Computed values

Within HISS, V_O–S complex near the a-HfO2/a-In2O3 interface (depth in a-HfO2 = 0.0 Å, relative to interface 1) (remark: one site in one model; shallow levels aren't counted; the defect moves or rebonds away from this site; includes a wider rearrangement of the stack; a more oxidized form may be more stable; its depth differs with its charge) is found to have a stable charge with the Fermi level at the VBM of amorphous In2O3 of 6 e and a stable charge with the Fermi level at the CBM of amorphous In2O3 of 0.00 e.